Formula & Space group & System & Method & Remark & Result \\
\hline
ordered Mg$_{0.5}$Zn$_{0.5}$O & I$\bar{4}$2d, #122 & -0.75% (001) biaxial strain & LDA & - & ΔE vs. the undeformed cell 0.376 meV/atom; mean in-plane stress σ$_∥$ (positive = tensile) -0.727 GPa \\
cyclohexasulfur (S) & - & - & rev-vdW-DF2 & - & reciprocal of the direction-averaged inverse hole effective mass 2.178 m_0 \\
rubidium sodium phosphide (Rb$_2$NaP) & P6$_3$/mmc, #194 & - & SevenNet-0 (machine-learned potential) & - & incompressibility 14 GPa \\
LiGaSe2 & Pccm & Pccm order with 50% unlike pairs & rev-vdW-DF2 & - & relative energy vs. Ibam ordering 23.57 meV/atom \\
Ni$_5$Co$_2$Sn intermetallic & I4/mmm, #139 & - & HSE & - & E$_{form}$ -0.14 eV per atom \\
HfGeO$_4$ & P$\bar{4}$m2, #115 & - & LDA & - & effective mass of electrons 0.26 m_0 \\
Au5Co & Cmmm & spins alternating (010) planes & GGA-PBEsol & - & net magnetization 0.00 μ_B/atom \\
Ru4NiCu3Al8 & Amm2 & -1% biaxial strain in the (010) plane & BEEF-vdW & - & density of electronic states g(E) within roughly 0.4 eV on either side of the Fermi level 0.350 states/eV per atom \\
lanthanum nickel oxide (La$_2$Ni$_2$O$_7$) & Fd$\bar{3}$m, #227 & - & PET-OMAD-S (machine-learned potential) & without LO-TO splitting & top zone-centre optical mode 507 cm^-1 \\
Nb$_2$Ti$_3$V$_4$ intermetallic & P$\bar{3}$m1, #164 & +2% (0001) biaxial strain & PET-OMat-S (machine-learned potential) & - & ΔE vs. the undeformed cell 6.998 meV/atom; mean in-plane stress σ$_∥$ (positive = tensile) 3.778 GPa \\
CsNaPo & P4/nmm, #129 & - & GGA-PBEsol & - & reciprocal of the direction-averaged inverse hole effective mass 0.723 m_0; VRH shear modulus G 7.04 GPa; polycrystalline Young's modulus (Hill) 18.23 GPa; elastic stiffness constant C$_{11}$ 26.40 GPa; elastic stiffness constant C$_{12}$ 6.20 GPa \\
C4H6N2Te2Ge & Pmmn & - & DD-r2SCANH & - & theoretical smallest valence-to-conduction band gap at the same k-point 5.278 eV \\
KCs3I4 & Cmmm & - & SevenNet-0 (machine-learned potential) & - & V/N 56.5 Å^3/atom \\
KVS$_2$O$_8$ & C2/m, #12 & - & LDA & doubtful: it includes the strain energy of another functional's geometry & E$_{form}$ -2.01 eV per atom \\
ScNbO4 & C2/c & - & MS2 & doubtful: it includes the strain energy of another functional's geometry & relative total energy (P$\bar{4}$m2 phase taken as zero) -127.1 meV/atom \\
Mo$_2$Co$_3$Al intermetallic & Cmmm, #65 & under an applied pressure of 2 GPa & r²SCAN & - & density of electronic states g(E) within roughly 0.2 eV on either side of the Fermi level 0.687 states/eV per atom \\